Calculated properties

compound & space group & case & theory & remark & result \\
\hline
HLaO & F-43m & - & DD-RSH-CAM & - & calculated largest Eg near the Fermi energy 5.695 eV; calculated energy separation between the highest filled and lowest empty states 5.695 eV \\
L12 Mn3Ge & Pm-3m & Cd substituting for Mn, 1 in 24 & r²SCAN+rVV10 & - & substitution energy 0.84 eV \\
BaSc2S3 & P-3m1 & (11-20) surface, 3.8 Å film & hybrid DFT (HSE06) & doubtful: it includes the strain energy of another functional's geometry & specific surface energy 0.62 J/m^2 \\
VO & P4/nmm & (001) surface, 17.9 Å film & WC & doubtful: it includes the strain energy of another functional's geometry & specific surface energy 0.06 J/m^2 \\
CdHg3Se4 & I-42m & - & DFT (LDA) & - & calculated energy separation between the highest filled and lowest empty states 0.000 eV \\
Cd4Hg3Se3Te4 & Cm & neutral Cd monovacancy (V_Cd) (site 3 of 4), calculated in a cell of 42 atoms & DFT (r2SCAN) & - & mean radial shift ⟨Δr⟩ of the defect's first neighbours (negative if inward) -0.072 Å; largest atomic shift in the host crystal 0.231 Å \\
Ti6PtNiSi8 & Pm & - & DFT-PBEsol & - & density of states N(E) averaged over approximately EF ± 0.4 eV 0.595 states/eV per atom \\
CTaTi & R3m & neutral Ti monovacancy (V_Ti) (site 1 of 2), pure-element reservoirs, 24-atom supercell & rMS-RPBEl & doubtful: it includes the strain energy of another functional's geometry & ΔEf 4.17 eV \\
Ir3Ru & Pm-3m & (111) face, 6.6 Å thick & r²SCAN+SOC & - & E_vac − EF 5.25 eV \\
AuMgZn2 & I-4m2 & (100) face, 10.1 Å thick & hybrid DFT (HSE06) & doubtful: it includes the strain energy of another functional's geometry & specific surface energy 0.96 J/m^2 \\
Mo2TaW & Imm2 & - & EAM (force field) & - & bulk modulus K 256 GPa \\
Ga2Ir2La & P4/nmm & (100) face, 6.4 Å thick & MS-PBEl & - & density of states N(E) averaged over approximately EF ± 0.2 eV 0.588 states/eV per atom \\
GaIr3Sc2 & P-3m1 & substitutional In impurity at the Ga site (In_Ga), 1 out of 6 & DFT-PBEsol & - & substitution energy 0.68 eV \\
TiMn2O6 & P-31m & - & hybrid DFT (HSE06) & not the ground state & calculated largest Eg near the Fermi energy 2.578 eV; calculated energy separation between the highest filled and lowest empty states 2.578 eV; maximum spin magnetic moment on a single atom 2.892 Bohr magnetons \\
PbTe3 & P4/nmm & (100) surface, 6.7 Å film & DFT (r2SCAN) & - & calculated band gap Eg 0.00 eV \\
Ga2HfZr & I-4m2 & - & DFT-PBEsol & - & ΔEf -0.63 eV atom⁻¹ \\